L12 Pt<sub>3</sub>Mn, (311) facet, film 5.8 angstroms in thickness / HSE06 hybrid DFT / theoretical electronic band gap: 0.0 eV
orthorhombic AgAu<sub>5</sub> (space group Amm2, no. 38) / HSE12 (remark: doubtful) / near-Fermi-level density of states (DOS, window half-width ≈ 0.4 eV): 0.245 states/eV per atom
tetragonal ordered Ca<sub>3</sub>Ga<sub>0.5</sub>Al<sub>0.5</sub> (space group I4/mmm, no. 139) / vdW-DF-cx / near-Fermi-level density of states (DOS, window half-width ≈ 0.2 eV): 0.770 states/eV per atom
MgZrTiO5 (space group Cmc21) / DD-RSH-CAM / theoretical maximum gap around the Fermi energy: 6.817 eV / theoretical HOMO-LUMO gap: 6.817 eV
monoclinic ZrS<sub>3</sub> (space group P2<sub>1</sub>/m, no. 11) / r²SCAN+D3(BJ) / average distance from Zr to its 8 nearest neighbors: 2.636 Å
MoPd6Zn (space group P4/mmm), Nb substituting for Mo, 1 in 4 / r2SCAN meta-GGA / substitutional energy: -1.9 eV
orthorhombic Al<sub>2</sub>Ga<sub>3</sub>InN<sub>6</sub> (space group C222, no. 21), neutral interstitial gallium, 24-atom supercell, elemental reference states / r²SCAN+D3(BJ)-ATM / E<sub>f</sub>: 8.2 eV
tetragonal Ni<sub>4</sub>ZrP<sub>2</sub> (space group P4<sub>2</sub>/mnm, no. 136), neutral nickel antisite on the phosphorus site, 28 atoms per supercell / BEEF-vdW / near-Fermi-level density of states (DOS, window half-width ≈ 0.4 eV): 0.796 states/eV per atom
tetragonal ZnMnZr<sub>2</sub> (space group P4/mmm, no. 123), neutral zinc monovacancy, 32 atoms per supercell / r2SCAN meta-GGA / near-Fermi-level density of states (DOS, window half-width ≈ 0.4 eV): 0.839 states/eV per atom
monoclinic ordered Ga<sub>0.4</sub>Al<sub>0.6</sub>P (space group Cm, no. 8) / DFT (PBEsol) / E<sub>form</sub>: -0.5 eV atom⁻¹
monoclinic SnMg<sub>2</sub>Ge<sub>2</sub>O<sub>8</sub> (space group C2/m, no. 12) / MS2 (remark: doubtful: it includes the strain energy of another functional's geometry) / mixing enthalpy with respect to C2/m Mg<sub>2</sub>Ge<sub>3</sub>O<sub>8</sub> and C2/m Mg<sub>2</sub>Sn<sub>3</sub>O<sub>8</sub>: 19.24 meV atom⁻¹
trigonal TiSi<sub>2</sub> (space group P3<sub>2</sub>12, no. 153), calcium atom occupying a titanium lattice site, 1 of 9 replaced / r2SCAN meta-GGA / substitutional energy: 3.5 eV